Simulation summary

1. La3Rh4Ga2 (space group C2/m), (010) surface, 6.3 Å film: PBEsol surface energy 1.29 J/m²
2. (110)-oriented tetragonal Sc4AsSe4 surface (space group I4/m), 12.0 Å slab: r2SCAN surface energy 0.93 J/m²
3. (100)-oriented tetragonal La2Sc2Bi2P surface (space group I4/mmm), 9.7 Å slab: r2SCAN surface energy 0.80 J/m²
4. (110)-oriented cubic RhZnSb surface (space group F-43m), 4.3 Å slab: PET-OMat-S (machine-learned potential) surface energy 0.81 J/m²